Simulation summary

At the DFT (PBEsol) level, MgNb₂Ir₃ intermetallic (P4/mmm, no. 123) shows a C33 of 281.7 GPa, a C44 of 121.9 GPa, an intraband plasma frequency ωp (isotropic average) of 6.369 eV, an intraband plasma energy for polarisation parallel to the basal plane of 6.740 eV, a c-axis unscreened plasma energy of 5.554 eV and an orientation-averaged ρλ product of 7.421 10⁻¹⁶ Ω m². At the DFT (PBEsol) level, In₃GaN₃Sb (R3m, no. 160) shows a C33 of 157.9 GPa, a C44 of 24.73 GPa, an isotropic Poisson ratio (VRH) of 0.346, a longitudinal acoustic velocity (polycrystalline average) of 4.596 km/s, a vt (polycrystal) of 2.232 km/s and a Debye characteristic temperature from elastic data of 284.0 K. According to DFT (PBEsol), V₂Ru₃Zn intermetallic (P4/mmm, no. 123) has a C33 of 352.9 GPa, a C44 of 111.2 GPa, an intraband plasma frequency ωp (isotropic average) of 3.488 eV, an intraband plasma energy for polarisation parallel to the basal plane of 4.153 eV, a c-axis unscreened plasma energy of 1.421 eV and an orientation-averaged ρλ product of 15.39 10⁻¹⁶ Ω m². According to rVV10, V₄Si₃GeS₄ (I4̄2m, no. 121) has a C33 of 223.5 GPa, a C44 of 65.82 GPa, an isotropic Poisson ratio (VRH) of 0.273, a longitudinal acoustic velocity (polycrystalline average) of 6.947 km/s, a vt (polycrystal) of 3.884 km/s and a Debye characteristic temperature from elastic data of 528.6 K. At the DFT (PBEsol) level, Ni3CuAl4 (P4/mmm) shows a C33 of 197.3 GPa, a C44 of 121.2 GPa, an isotropic Poisson ratio (VRH) of 0.310, a longitudinal acoustic velocity (polycrystalline average) of 6.527 km/s, a vt (polycrystal) of 3.425 km/s and a Debye characteristic temperature from elastic data of 498.2 K. At the DFT (PBEsol) level, strontium tin tungsten oxide (SrSnWO₆) (P312, no. 149) shows a C33 of 91.32 GPa, a C44 of 35.70 GPa, an isotropic Poisson ratio (VRH) of 0.310, a longitudinal acoustic velocity (polycrystalline average) of 4.856 km/s, a vt (polycrystal) of 2.548 km/s and a Debye characteristic temperature from elastic data of 348.6 K. According to DFT (PBEsol), Mg2Sc2Ir4B (I4/mmm) has a C33 of 238.4 GPa, a C44 of 31.17 GPa, an isotropic Poisson ratio (VRH) of 0.348, a longitudinal acoustic velocity (polycrystalline average) of 4.572 km/s, a vt (polycrystal) of 2.206 km/s and a Debye characteristic temperature from elastic data of 299.9 K. According to SOGGA, WAg₅ intermetallic (R32, no. 155) has a C33 of 248.1 GPa, a C44 of 30.42 GPa, an isotropic Poisson ratio (VRH) of 0.367, a longitudinal acoustic velocity (polycrystalline average) of 4.220 km/s, a vt (polycrystal) of 1.935 km/s and a Debye characteristic temperature from elastic data of 256.9 K. At the HISS level, Cs2CaMgAs2 (P-4m2) shows a C33 of 28.75 GPa, a C44 of 9.90 GPa, an isotropic Poisson ratio (VRH) of 0.238, a longitudinal acoustic velocity (polycrystalline average) of 3.244 km/s, a vt (polycrystal) of 1.903 km/s and a Debye characteristic temperature from elastic data of 194.1 K. According to GAM, BeCd₃TeS₃ (R3m, no. 160) has a C33 of 85.40 GPa, a C44 of 19.77 GPa, an isotropic Poisson ratio (VRH) of 0.306, a longitudinal acoustic velocity (polycrystalline average) of 4.064 km/s, a vt (polycrystal) of 2.148 km/s and a Debye characteristic temperature from elastic data of 241.6 K. At the DFT (PBEsol) level, barium zirconium hafnium oxide (Ba₂ZrHfO₆) (P4/mmm, no. 123) shows a C33 of 338.3 GPa, a C44 of 89.80 GPa, an isotropic Poisson ratio (VRH) of 0.245, a longitudinal acoustic velocity (polycrystalline average) of 6.452 km/s, a vt (polycrystal) of 3.748 km/s and a Debye characteristic temperature from elastic data of 508.4 K. According to DFT (PBEsol), W₃Cu₂Al₃ intermetallic (P3m1, no. 156) has a C33 of 303.8 GPa, a C44 of 57.71 GPa, an isotropic Poisson ratio (VRH) of 0.360, a longitudinal acoustic velocity (polycrystalline average) of 4.651 km/s, a vt (polycrystal) of 2.173 km/s and a Debye characteristic temperature from elastic data of 292.9 K. At the DFT (PBEsol) level, SrZnNBr (R3̄m, no. 166) shows a C33 of 126.0 GPa, a C44 of 13.95 GPa, an isotropic Poisson ratio (VRH) of 0.406, a longitudinal acoustic velocity (polycrystalline average) of 3.932 km/s, a vt (polycrystal) of 1.560 km/s and a Debye characteristic temperature from elastic data of 199.8 K. According to HSE06 hybrid DFT, Pb3HgS4 (P4/mmm) has a C33 of 128.6 GPa, a C44 of 18.78 GPa, an isotropic Poisson ratio (VRH) of 0.281, a longitudinal acoustic velocity (polycrystalline average) of 3.439 km/s, a vt (polycrystal) of 1.900 km/s and a Debye characteristic temperature from elastic data of 214.5 K. According to r2SCAN meta-GGA, scandium hafnium boride (ScHf₂B₆) (P6/mmm, no. 191) has a C33 of 457.2 GPa, a C44 of 250.0 GPa, an isotropic Poisson ratio (VRH) of 0.118, a longitudinal acoustic velocity (polycrystalline average) of 8.085 km/s, a vt (polycrystal) of 5.320 km/s and a Debye characteristic temperature from elastic data of 807.5 K. At the DFT (PBEsol) level, palladium silver carbide (PdAgC₂) (P6₃/mmc, no. 194) shows a C33 of 450.0 GPa, a C44 of 28.17 GPa, an isotropic Poisson ratio (VRH) of 0.398, a longitudinal acoustic velocity (polycrystalline average) of 5.190 km/s, a vt (polycrystal) of 2.141 km/s and a Debye characteristic temperature from elastic data of 312.4 K.